Computed values

Task: estimate the r2SCAN+rVV10 result for germanium (100) surface, initially bare with p(2×2) buckled dimers, with 12.5 × 10¹⁴ Br atoms/cm² adsorbed (surface unit cell of 1.28 nm²) (remark: a rebuilt layer, which a real surface needn't reach; this method missed its lab check on level shifts).
Answer: HOMO level of the slab relative to vacuum -6.39 eV and conduction band minimum of the slab relative to vacuum -5.11 eV

Q: What does r2SCAN+rVV10 give for HNMe2 adsorbed on Si(100)-(2×1), with one NH2 and one H on each dimer, and every NH2 on the same side of the row (molecular adsorbate, areal density 0.85 nm⁻²)?
A: The deformation energy of the surface is 0.05 eV, the adsorbate contribution to the deformation energy is 0.00 eV, the interaction energy between the deformed adsorbate and the deformed surface is -0.54 eV and the ΔE_c,nl on adsorption (nonlocal dispersion term) is -0.16 eV.

Task: estimate the RPBE-D3//r2SCAN+rVV10 result for SiH2(NHtBu)2 adsorbed on β-Si3N4(0001) with 6.0 F and 6.0 NH per nm² (molecular adsorbate, areal density 0.67 nm⁻²) (remark: not checked against measurements).
Answer: adsorption energy E_ads (negative = exothermic) -0.65 eV

Q: What does r2SCAN+rVV10 give for the etch step (*Si)SiH3 + *Ge-H → *Si + *Ge + SiH4(g) (SiH4 leaving, with a neighbour's H; once the site has reacted with 2 H2) on Si0.5Ge0.5(100)-(2×1), with one H on each dimer atom (at the Si that starts bonded to H at 1.48, H at 1.48, H at 1.49 and Si at 2.35 Å, whose 2.35 Å bond breaks, 1.22 nm² cell) (remark: its k-points omit Γ, so the gap may be too wide; one random arrangement of the alloy)?
A: The position of the slab's highest filled level prior to reaction, with the vacuum level set to zero is -5.10 eV and the LUMO level of the slab before the etch step (E_vac = 0) is -3.30 eV.

Task: estimate the PBEsol on HSE06 geometries result for Si_Sn in tetragonal rutile SnO₂ (charge +1, spin 1/2, about C2v symmetry, nucleus: O with 1 Si at 2.13 Å and 2 Sn at 2.24 Å, with the most spin).
Answer: isotropic hyperfine parameter a for ¹⁷O -19.0 MHz, anisotropic ¹⁷O hyperfine coupling constant b (A∥ = a + 2b) -70.6 MHz, eQV_zz/h at the ¹⁷O nucleus -3.11 MHz and Voronoi spin population of the atom 0.492 electrons

Q: What does HSE06 on r2SCAN geometries give for an O atom (neighbours Zn at 1.95 Å (which has 3 O), Zn at 2.00 Å (4 O), Zn at 2.02 Å (3 O), Zn at 2.06 Å (4 O); 2.53 Å from the defect) at an O vacancy (charge +1; the missing O was bonded to 1 In and 3 Zn; nearest metals Zn at 1.3 Å, Zn at 1.7 Å, Zn at 2.3 Å, In at 2.6 Å and Zn at 3.3 Å) in amorphous In-Zn oxide (In:Zn = 1:5) (remark: a learned potential made the glass; it may ionize in a larger cell; this form is never the stable one in HSE06)?
A: The s-orbital spin population in the atom's PAW sphere is 0.009 electrons and the p-orbital spin population in the atom's PAW sphere is 0.052 electrons.

Q: What does transition-state theory on rev-vdW-DF2 on r2SCAN+rVV10 geometries give for one CO2 molecule on free-standing monolayer h-BN with a ten-atom hole (two fused rings) whose 8 rim atoms each carry one H (the relaxed defect's two sides differ, and one is called the upper) (remark: not checked against measurements; rough, by a factor of ten or more; no tunnelling)?
A: The log10(k/s⁻¹) for crossing the permeation barrier, per pore, from the gas at 1 bar and 25 °C is 4.6 and the log10(k/s⁻¹) for crossing the permeation barrier, per pore, from the gas at 1 bar and 400 °C is 5.4.

Task: estimate the B3LYP-D4/C-PCM with no outer waters result for [InCl₄(H₂O)₂]⁻(aq) (distorted octahedral singlet complex).
Answer: shortest In–Cl bond length 2.485 Å, largest indium–chlorine bond distance 2.501 Å, shortest In–O(water) distance 2.388 Å and d_max(In–OH2) 2.397 Å

Task: estimate the r2SCAN+rVV10 result for TiO₂ with a rutile-type crystal structure ((101)-oriented film under 0% biaxial strain, space group P42/mnm) (remark: not checked against measurements).
Answer: energy cost of straining the stress-free cell 0.0 meV per formula unit and avg. in-plane stress (tensile +, compressive −) 0.0 GPa

Q: What does r2SCAN+rVV10//rev-vdW-DF2 give for MoF₆* on CH₃-precovered Mo(110), 5.3 CH₃ nm⁻² (1.12 nm² surface supercell) (remark: the same calculation in rev-vdW-DF2 missed its lab check on clean surfaces; it binds differently on the clean surface)?
A: The adsorption energy relative to that on the clean surface (positive = destabilized) is 0.17 eV.

Task: estimate the ωB97M-V/SMD//B3LYP-D4 with no outer waters result for the [CdF₃(OH)]²⁻ dianion in the aqueous phase (T-4 geometry, singlet spin state).
Answer: Cd–F Wiberg bond index 0.14 and Wiberg bond order of the Cd–hydroxide bond 0.24

Q: What does ωB97M-V//ωB97X-D3(BJ) give for the gas-phase dissociative ionization e⁻ + IrCp(CO)(PF3) → IrCp(PF3) + CO⁺ + 2 e⁻ (remark: not checked against measurements; a ground state's spin is unsure)?
A: The reaction threshold energy from thermochemistry at 0 K is 17.12 eV.

Q: What does HSE06 + Boltzmann transport with a constant mean free path give for SrPd₂Bi₂ in P4/nmm, #129 (cell and coordinates from the r²SCAN meta-GGA) (remark: the same calculation in r2SCAN missed its lab check; without dispersion, so weakly bound layers or chains may lie too far apart; so anisotropic that a polycrystal's value can lie far from the mean)?
A: The effective carrier density derived from the magnitude of the averaged Hall coefficient at 295 K is 2.14 ×10²² cm⁻³ and the Hall mobility per nm of mean free path at 295 K is 1.47 cm² V⁻¹ s⁻¹.

Q: What does r2SCAN+rVV10 give for HfI4 adsorbed on a full inhibitor layer of acetylacetone (enol) (bound by Hacac → C5H7O2* + ½ H2; 2.5 per nm²) on bare ruthenium(0001) (1.57 nm² surface unit cell) (remark: not checked against measurements)?
A: The energy of molecular adsorption, with negative values meaning bound is -0.76 eV.

Task: estimate the scalar-relativistic r2SCAN result for an isolated pair of neutral He and B atoms (lowest electronic state found, head-on collision, by centre-of-mass energy) (remark: not checked against measurements).
Answer: distance of closest approach at 1000 eV 0.0920 Å

Q: What does r2SCAN give for an extra gallium atom in CH₂-bridged organosilicate glass (SiCOH) with a CH₂ bridge fraction of 0.25 (charge +2 e, most stable site in each amorphous cell, cell-averaged) (remark: the glass is a bond-switching model)?
A: The net atomic charge of Ga from Bader analysis is 1.27 e and the total magnetisation is 1 Bohr magnetons.